LaBr2 in P-3m1 | r2SCAN+D4 | shear elastic modulus 7 GPa | Young's modulus E 19 GPa
(112) Pt5AlSi surface in P4/mmm | RPBE | O adsorption energy (RPBE) 0.40 eV | RPBE adsorption energy of CO -1.59 eV | O adsorption energy minus CO adsorption energy (RPBE) 1.99 eV
In3AsSe6 in P-1 | r²SCAN | optical dielectric constant calculated with r2SCAN 8.67
Y5ZrN6 in C2/m | r²SCAN | formation energy from the elements -2.0 eV/atom
BaAl3 in Cmcm | r²SCAN | volume 26 Å3/atom
Be3B7N7Te3 in P-1 | G0W0 from r2SCAN (with r2SCAN's spin-orbit coupling added) | computed smallest direct gap from G0W0 with spin-orbit coupling 3.63 eV | computed minimum direct gap minus fundamental gap from G0W0 with spin-orbit coupling 0.70 eV
Zn2GaTaN4 in Pbca, C on N's site | the study of a defect in DD-RSH-CAM (on r2SCAN's structures) | DD-RSH-CAM donor ionization energy 3.34 eV | E_A − E_VBM of the defect (DD-RSH-CAM) 1.21 eV | min(E_T − E_V, E_C − E_T) for the deepest defect level in DD-RSH-CAM 1.21 eV
Ca4CdO5 in C2/m | r²SCAN | volume 14 Å3/atom